rev-vdW-DF2 run on amorphous SiO2 with 4.1 OH per nm², band of the O-H stretch of weakly hydrogen-bonded OH bonded to Hf and Si (one mode per cell) at the reacting site after the step O-H* + O-Hf(OH)3* → (O)2Hf(OH)2* + H2O (earlier: HfCl4 binds at O-H and loses Cl as HCl, then H2O replaces the grafted group's Cl with OH, releasing HCl (three times)), 1.5 nm² cell (remark: such values missed their lab check in r2SCAN+rVV10; one small patch, and a learned potential made the glass; the product may have lower forms) finished: harmonic frequency ω = 3569 cm-1
r²SCAN+rVV10 run on hydroxylated monoclinic HfO2(-111), with 2.3 terminal OH and 2.3 bridging OH per nm², band of the Hf-O stretch of OH bonded to two Hf (mixed with the bend of OH bonded to two Hf; one mode per cell) at the reacting site after the step (O)2HfCl2* + H2O → (O)2HfCl(OH)* + HCl (earlier: HfCl4 binds at O-H and loses Cl as HCl, then the grafted group loses Cl as HCl to another O-H), 1.3 nm² cell (remark: such values missed their lab check in r2SCAN+rVV10; the product may have lower forms) finished: harmonic frequency ω = 560 cm-1